ωB97M-V/C-PCM//B3LYP-D4 with no outer waters predicts that [TeF₄(H₂O)] + F⁻ = [TeF₅]⁻ + H₂O in water (remark: the same calculation in ωB97M-V/SMD missed its lab check) has a log10 of the binding constant at 25 °C of 23.5.

r2SCAN predicts that D022 Al3Ti(112) under a thin melt-quenched Al2O3 layer (overlayer of 50 atoms/nm², configurational average (n = 2), 110 Å² surface supercell) (remark: a learned potential made the layer) has a mean Al-Al bond length between added atoms and the substrate of 2.76 Å, a mean Al-O bond length between added atoms and the substrate of 1.88 Å, a mean Ti-Al bond length between added atoms and the substrate of 2.95 Å and a mean Ti-O bond length between added atoms and the substrate of 2.06 Å.

r²SCAN on r²SCAN+rVV10 geometries gives a free-standing (110) film of 8 cation layers cut from cubic (Fm-3m) HfO2 (with 2 H2O taken up on each face per 36 Å² cell) (remark: not checked against measurements; the film left that phase as it relaxed, and what it became depends on the search) an excess energy per surface area (mean of both faces, relative to the crystal and free H2O at 0 K) of -0.434 J/m² and an energy relative to the bulk monoclinic (P21/c) phase and free H2O at 0 K of 111.7 meV per cation.

LAK on r²SCAN geometries predicts that a Ga atom (bonded to 4 O at 1.81 to 1.95 Å) in a-InGaZnO₄ (low density, 5.24 g/cc) (defect-free quenched configuration #6) (remark: such values missed their lab check; a learned potential made the glass) has a quadrupole coupling C_Q of ⁷¹Ga of 23.6 MHz.

harmonic transition-state theory on RPBE//rev-vdW-DF2 gives CH₃C(CH)NH* → CH₃C(CH)N* + H* on the Si-terminated CoSi₂(111) surface a log10 of the forward rate constant in s⁻¹ (200 °C) of 0.3, a log10 of the forward rate constant in s⁻¹ (300 °C) of 2.5, a log10 of the forward rate constant in s⁻¹ (400 °C) of 4.0 and a log10 of the backward rate constant in s⁻¹ (300 °C, per site at unit coverages) of 5.5.

binary-encounter-Bethe (BEB) theory on Hartree-Fock orbitals with an ωB97M-V threshold gives gaseous TiCl3(OCH2CF3) (name: trichloro(2,2,2-trifluoroethoxo)titanium) (remark: not checked against measurements; Hartree-Fock's electronic state may differ from DFT's) an electron-impact ionization rate coefficient (Maxwellian electrons, kT = 2 eV) of 1.5e-16 m³/s, an electron-impact ionization rate coefficient (Maxwellian electrons, kT = 3 eV) of 1.8e-15 m³/s, an electron-impact ionization rate coefficient (Maxwellian electrons, kT = 5 eV) of 1.6e-14 m³/s and an electron-impact ionization rate coefficient (Maxwellian electrons, kT = 10 eV) of 1e-13 m³/s.

scalar-relativistic ωB97M-V gives the isolated neutral He–Zr diatomic system (lowest-energy state found, separate α and β spatial orbitals) (remark: unlike r2SCAN's) a net number of unpaired spins (2 Å apart) of 2, a net number of unpaired spins (2.2 Å apart) of 2 and a net number of unpaired spins (2.4 Å apart) of 2.

r2SCAN predicts that an O atom (bonded to 1 Ga and 3 Zn; 2.90 Å from the defect) at an O vacancy holding one H (charge +1; as H on metal; the missing O was bonded to 1 In and 3 Zn; nearest metals Zn at 1.7 Å, Zn at 1.9 Å, In at 2.2 Å, Zn at 2.5 Å and Ga at 3.6 Å) in amorphous indium gallium zinc oxide with an atomic ratio of In:Ga:Zn = 1:1:4 (remark: not checked against measurements; a learned potential made the glass; without the cell's charged background, about 0.2 eV higher per unit of positive charge; with the core hole its sign may differ) has an initial-state O 1s binding-energy shift (relative to its element's mean in the defect-free film) of 0.18 eV and an initial-state O 1s binding-energy shift (relative to the same atom without the defect) of 0.08 eV.

ωB97M-V/SMD//B3LYP-D4 predicts that the first transition state in the aqueous cleavage of the Si-O bond of SiF-O at a corner of the cage Si4O6, whose other corners bear H (a cluster model of SiO2) by OH⁻ (3 further explicit waters, etchant at 1 mol/L, associative path; at this point: Si-O forms and H transfer) has a Si-O Wiberg bond order (bond to the leaving group) of 0.71, an intrinsic atomic orbital charge on the central Si of 1.99 e, an intrinsic atomic orbital charge on the leaving O of -1.01 e and a Si-O Wiberg bond order (forming bond) of 0.07.

r²SCAN+rVV10 gives 1-hexyne adsorbed on bare W(110) (1.13 nm² cell) a molecular adsorption energy (negative if bound) of -5.16 eV.

ωB97M-V//ωB97X-D3(BJ) predicts that the gas-phase dissociation Si(SiH3)F⁻ → SiF⁻ + SiH3 (remark: not checked against measurements) has a dissociation energy at 0 K of 2.91 eV.

ωB97M-V//ωB97X-D3(BJ) gives gaseous GaFBr (name: bromofluorogallium) a Ga 4s share of the extra electron's orbital in the relaxed anion of 41 %, a Br 4p share of the extra electron's orbital in the relaxed anion of 34 %, a Ga 4p share of the extra electron's orbital in the relaxed anion of 13 %, a F 2p share of the extra electron's orbital in the relaxed anion of 8 %, a share of the extra electron's orbital in the relaxed anion that lies outside the free atoms' occupied shells of 4 % and a root-mean-square radius of the extra electron's orbital in the relaxed anion of 2.1 Å.

ωB97M-V//ωB97X-D3(BJ) gives gaseous Ge2H4 (name: digermene) a Ge 4p share of the orbital emptied by vertical ionization of 87 %, a Ge 4s share of the orbital emptied by vertical ionization of 6 %, a share of the orbital emptied by vertical ionization that lies outside the free atoms' occupied shells of 4 % and a root-mean-square radius of the orbital emptied by vertical ionization of 1.9 Å.

r2SCAN predicts that oxygen vacancy in amorphous In–Ga–Zn–O (In:Ga:Zn = 10:1:1) (averaged over samples) (remark: a learned potential made the glass; not checked against measurements; the RPA puts such levels lower in energy; some of its traps are shallow in r2SCAN, and may ionise in a larger cell) has a transition level below conduction band (+2/0, between each charge's most stable site) of -0.72 eV.

ωB97M-V without VV10//ωB97X-D3(BJ) predicts that gaseous InCl2(NC4H8) (name: dichloro(pyrrolidino)indium) has a dipole moment of 3.12 D.

r2SCAN predicts that Ge-doped polar orthorhombic ZrO₂ (Pca2₁) with Ge on 6.25% of cation sites (in-plane cell vectors of the polar phase's (001) plane scaled by 0% biaxial strain, own orientation of lowest energy, one special quasi-random Zr₃₀Ge₂O₆₄ cell) (remark: not checked against measurements) has a shortest edge of the pseudocubic cell of 5.053 Å, a middle edge of the pseudocubic cell of 5.082 Å and a longest edge of the pseudocubic cell of 5.318 Å.

harmonic transition-state theory on optB88-vdW//rev-vdW-DF2 predicts that the dissociation of adsorbed CF₃C(O)O into adsorbed CF₂C(O)O and F on Ru(0001) (remark: the same calculation in rev-vdW-DF2 missed its lab check on barriers) has a log10 of the forward rate constant in s⁻¹ (200 °C) of 3.1, a log10 of the forward rate constant in s⁻¹ (300 °C) of 4.9, a log10 of the forward rate constant in s⁻¹ (400 °C) of 6.1 and a log10 of the backward rate constant in s⁻¹ (300 °C, per site at unit coverages) of 1.2.

rev-vdW-DF2 gives surface-bound CH₂CHCC on PtSi (011) in the b < a < c axis setting, Si-terminated (remark: the surface itself rearranges) a net Bader charge on the adsorbate of -1.83 e, a work function change on adsorption (one adsorbate per 1.58 nm²) of -0.30 eV and a highest harmonic wavenumber of the adsorbate of 3004 cm-1.

B2GP-PLYP-D3(BJ)//ωB97X-D3(BJ) gives MoO₂⁺ formation from gas-phase MoO₂Cl (e⁻ + MoO₂Cl → MoO₂⁺ + Cl + 2e⁻) (remark: not checked against measurements; spin-contaminated) a thermochemical threshold energy at 0 K of 13.23 eV.

PBEsol on HSE06 geometries gives interstitial H neighboring a Si vacancy in alpha-quartz silicon dioxide (P3₂21, #154) (charge +1, spin 1, about C1 symmetry, nucleus: O with 1 O at 1.21 Å, part of the defect, 1.21 Å from the atom with the most spin) an isotropic ¹⁷O hyperfine coupling a of -10.8 MHz, an axial ¹⁷O hyperfine coupling b (A∥ = a + 2b) of 42.7 MHz, a quadrupole coupling eQVzz/h of ¹⁷O of -8.50 MHz and a net spin on the atom (in its Voronoi cell) of 0.954 electrons.

rev-vdW-DF2 gives surface-bound C₂H₅ on the mixed Al/Ir-terminated (110) plane of IrAl (1.02 nm² surface supercell) (remark: not checked against measurements; a forced packing, past saturation) a mean formation energy per adsorbate (9.8 per nm², against CH4(g) and H2(g)) of 2.03 eV.

r²SCAN+rVV10 gives parallel bilayer InSe sliding from the AbbA BccB to the AbbA CaaC configuration (under 0.5 GPa of vertical compressive stress, atomic planes lettered upward, capitals mark anions) (remark: not checked against measurements) a lattice constant (fixed at the lone layer's) of 4.005 Å, a change in the electrostatic potential step (vacuum above minus below) of 4.9 mV, a switchable 2D polarization (half the magnitude of the change in the vertical dipole per area) of 0.022 pC/m, a sliding barrier of 24.67 meV per unit cell, a sliding barrier per area of 1.776 meV/Å² and a peak interlayer shear stress of 385 MPa.

r2SCAN predicts that an In atom (bonded to 6 O at 2.11 to 2.50 Å) in non-crystalline In-Ga oxide of metal composition In:Ga = 3:1 (defect-free quenched configuration #3) (remark: such values missed their lab check, which had only other elements; a learned potential made the glass) has a quadrupole coupling C_Q of ¹¹⁵In of 225 MHz and a field-gradient asymmetry η of 0.42.

ωB97M-V//ωB97X-D3(BJ) predicts that gaseous Pt(OH) (name: hydroxoplatinum) has a change in the cation's energy on relaxing from the neutral's geometry of -0.06 eV and a change in the anion's energy on relaxing from the neutral's geometry of -0.03 eV.